*CH<sub>3</sub>CH<sub>2</sub>I → *CH<sub>3</sub>CHI + *H on CO*-precovered Ir(111), 7.8 CO* nm⁻², 1.03 nm² cell by r²SCAN+rVV10//rev-vdW-DF2 (remark: the same calculation in rev-vdW-DF2 missed its lab check on clean surfaces' barriers; the layer rearranges into a higher form than its reference, and a lower one may exist; an adsorbed state may be short-lived; the barrier may be too high, as the path starts above the reactants' lowest state) -> reverse activation barrier from the separately adsorbed products 1.25 eV
amorphous In-Ga-O with In:Ga = 1:2, O atom (bonded to 3 In and 1 Ga at 1.84 to 2.53 Å), defect-free, quenched sample 4 by r²SCAN with semicore states (remark: such values missed their lab check; a learned potential made the glass) -> quadrupole coupling C_Q of ¹⁷O -1.60 MHz
Al on Hf's site near the interface of monoclinic HfO2(001) on amorphous SiO2, 0.6 Å into the monoclinic HfO2 from interface 2, at a site bonded to 7 O by HSE06 hybrid DFT (remark: one site in one model; involves a charge at which the stack's own anions bond to each other; this method missed its lab check) -> transition level above valence band of monoclinic HfO2 (+1/0) 1.02 eV, transition level below conduction band of monoclinic HfO2 (+1/0) 4.66 eV, transition level above valence band of amorphous SiO2 (+1/0) 1.63 eV, transition level below conduction band of amorphous SiO2 (+1/0) 5.84 eV
gaseous Cu(acac)(py), name: (acetylacetonato)(pyridine)copper by ωB97M-V//ωB97X-D3(BJ) (remark: not checked against measurements) -> adiabatic electron affinity 0.38 eV, anion vertical detachment energy 0.55 eV
non-crystalline In–Ga–Zn oxide with [In]:[Ga]:[Zn] = 1:1:2, O atom (bonded to 2 In and 1 Zn; 3.92 Å from the defect) at interstitial H (charge -1; as a hydroxyl; nearest metals Zn at 2.5 Å, Zn at 2.5 Å, Zn at 2.7 Å, Ga at 2.8 Å and In at 3.1 Å) by HSE06 on r²SCAN geometries (remark: such values missed their lab check; a learned potential made the glass; it may ionize in a larger cell; metals trap two of the electrons, and in HSE06 such forms are almost never as stable as charge +1; includes a lasting rearrangement of the glass) -> quadrupole coupling C_Q of ¹⁷O 3.99 MHz
zinc-blende InP, gold substituting for indium (Au<sub>In</sub>), charge +1, spin 3/2, about Td symmetry, nucleus: In with 4 P at 2.56 Å, 7.24 Å from the atom with the most spin, mean of 12 alike by DD-PBE0 on HSE06 geometries (remark: the ground state is unsure) -> net spin on the atom (in its Voronoi cell) 0.002 electrons
amorphous Ga-Zn-O with Ga:Zn = 1:1, Ga atom (with a share of the trapped electrons; neighbours O at 1.85, 1.92 and 1.94 Å; nearest metal Zn at 2.43 Å; 1.47 Å from the defect) at an O vacancy with one H 2.8 Å away (charge -1; as H on metal; the missing O was bonded to 2 Ga and 1 Zn; the metals nearest to the vacant site are Ga at 1.5 Å, Zn at 1.9 Å, Ga at 2.1 Å, Zn at 3.3 Å and Ga at 3.4 Å) by HSE06 on r²SCAN geometries (remark: such values missed their lab check; a learned potential made the glass; metals trap two of the electrons) -> quadrupole coupling C_Q of ⁷¹Ga 23.4 MHz, field-gradient asymmetry η 0.77
cleavage of the In–N bond by H<sub>3</sub>PO<sub>4</sub> in water for the In(OH)<sub>2</sub>(H<sub>2</sub>O)-NHIn(OH)<sub>2</sub>(H<sub>2</sub>O) cluster model of InN, 3 further explicit waters, etchant at 1 mol/L, a path on which the metal first binds the new group by LC-ωPBE-D3(BJ)/SMD//B3LYP-D4 (remark: this method missed its lab check; the change with temperature is unreliable; the metal has fewer neighbors than in many solids, so may react far more easily than its film; the metal may hold too few waters; ωB97M-V's barriers on metals are below measured ones; forms with a further bridge, which can be much lower, were left out) -> log10 of the Eyring rate per bond in s⁻¹ (80 °C, 1 mol/L of etchant) 0.9
S/4H-SiC(11-20) at 0.9 S per nm², starting from the bare surface, reaction S(g) → S(surface), 1.07 nm² cell by r²SCAN+rVV10 (remark: this method missed its lab check on metals) -> mean reaction energy (from zero up to this coverage) -4.52 eV
otherwise clean 2×1 surface of fully strained Ge<sub>0.875</sub>Sn<sub>0.125</sub>(001) on Ge, in-plane strain −1.9%, reaction Cl* + H* → HCl(g) (recombinative desorption) at neighbouring atoms of two dimers in one row (Ge-Cl and Ge-H), 2.56 nm² cell by RPBE//r²SCAN+rVV10 (remark: not checked against measurements; a state with two lone dangling bonds may have a lower, spin-polarized form; one random arrangement of the alloy) -> reaction energy (to the separated products) 1.16 eV, reaction energy (to the adsorbed products, before desorption) 1.21 eV, desorption energy of the gaseous product -0.05 eV
amorphous In-Zn-O with In:Zn = 5:1, In atom (bonded to 5 O at 2.10 to 2.14 Å), defect-free, quenched sample 7 by r²SCAN with semicore states (remark: such values missed their lab check, which had only other elements; a learned potential made the glass) -> quadrupole coupling C_Q of ¹¹⁵In 324 MHz
hydrogen-covered 2×1 silicon (001) surface, band of the Sn-H stretch of SnH bonded to three Si (one mode per cell) at the reacting site before the step H* + H* → H2(g) (at neighbouring atoms of two dimers in one row (Si-H and Sn-H)), 2.4 nm² cell by rev-vdW-DF2 -> harmonic wavenumber 1784 cm-1